| compound | space group | system | theory | result |
|---|---|---|---|---|
| orthorhombic AlB4Mg | Immm | - | r²SCAN | density of states within about 0.2 eV of the Fermi level 0.120 states/eV per atom; Drude plasma energy (mean over directions) 6.972 eV; resistivity times mean free path, ρλ (mean over directions) 12.86 10⁻¹⁶ Ω m² |
| tetragonal Ag2CaZr2 | I4/mmm | lattice fixed to that of CaZr2Pt2 | MS1 | density of states within about 0.2 eV of the Fermi level 1.293 states/eV per atom |